crystal; symmetry; case; method; remark; formation energy [eV]
Sn3AgAu4Sr2; P-4m2; neutral vacancy on the Au sublattice (V_{Au}) (site 1 of 3), relative to the pure elements, supercell of 30 atoms; PBEsol; -; 0.8
SnHgAg2Te4; I-42m; neutral vacancy on the Te sublattice (V_{Te}), relative to the pure elements, supercell of 32 atoms; mBEEF; doubtful: it includes the strain energy of another functional's geometry; 0.9
Fe8NbY3; Cm; neutral Nb antisite on the Fe site (Nb_{Fe}) (site 1 of 4), relative to the pure elements, supercell of 36 atoms; r2SCAN+rVV10; doubtful: it includes the strain energy of another functional's geometry; 0.6
Zn7IrSr2; P-4m2; neutral vacancy on the Zn sublattice (V_{Zn}) (site 3 of 5), relative to the pure elements, supercell of 30 atoms; vdW-DF; doubtful: it includes the strain energy of another functional's geometry; 1.2
Pd2PtSc5; Fmmm; neutral Sc antisite on the Pt site (Sc_{Pt}), relative to the pure elements, supercell of 32 atoms; r2SCAN+D3(BJ); -; 3.7
In3GaSb4; P-4m2; neutral Sb interstitial, 32-atom cell, from the pure elements; LAK; doubtful: it includes the strain energy of another functional's geometry; 3.6
ordered InP0.6Sb0.4; C2; neutral P antisite on the Sb site (P_{Sb}), relative to the pure elements, supercell of 40 atoms; r2SCAN+SOC; doubtful: it includes the strain energy of another functional's geometry; -0.2
Zn2AgSr3Ba3; P31m; neutral B interstitial (B_{i}), relative to the pure elements, supercell of 27 atoms; r²SCAN; -; 0.9
In3Sc4Mg; Pmma; neutral vacancy on the Sc sublattice (V_{Sc}) (site 1 of 2), relative to the pure elements, supercell of 32 atoms; r²SCAN; -; 1.6
HfBiCuS4; Imma; neutral S self-interstitial (S_{i}), relative to the pure elements, supercell of 28 atoms; HSE06; doubtful: it includes the strain energy of another functional's geometry; 1.5
Ba2SnTiO6; Fm-3m; neutral Sn-on-Ti antisite, 40-atom cell, from the pure elements; MACE-MPA-0+D3(BJ) (machine-learned potential); -; 4.6
SrYGa; P4/nmm; neutral Y-on-Ga antisite, 24-atom cell, from the pure elements; PBEsol; -; 3.2